Simulation summary

Ti4GeN3 (P63/mmc, No. 194) by r2SCAN meta-GGA → elastic tensor component C11 400 GPa, elastic tensor component C12 136 GPa, elastic tensor component C13 142 GPa, elastic tensor component C33 387 GPa, elastic tensor component C44 157 GPa
MgHf2Ag (P4mm) by r2SCAN meta-GGA → elastic tensor component C11 168 GPa, elastic tensor component C12 26.6 GPa, elastic tensor component C13 68.1 GPa, elastic tensor component C33 120 GPa, elastic tensor component C44 74.3 GPa, elastic tensor component C66 36.6 GPa
Sr2Mg12In7 (P-3) by r2SCAN meta-GGA (remark: elastically unstable) → elastic tensor component C11 50.3 GPa, elastic tensor component C12 37.5 GPa, elastic tensor component C13 31.4 GPa, elastic tensor component C33 50.7 GPa, elastic tensor component C44 15.2 GPa, elastic tensor component C14 -11.2 GPa
Co2Rh2IrPt2 (C2/m, No. 12) by r2SCAN meta-GGA → elastic tensor component C46 4.3 GPa
scheelite-type YAsO4 by r2SCAN meta-GGA → elastic tensor component C16 25.4 GPa
TiS2 (P63mc) by r²SCAN+rVV10 → elastic tensor component C11 153 GPa, elastic tensor component C12 32.2 GPa, elastic tensor component C13 9.5 GPa, elastic tensor component C33 39.0 GPa, elastic tensor component C44 7.7 GPa
TlPtF6 (R-3, No. 148) by r2SCAN meta-GGA → elastic tensor component C15 -3.7 GPa
Hf(SeO3)2 (P21/c, No. 14) by r2SCAN meta-GGA → elastic tensor component C46 32.1 GPa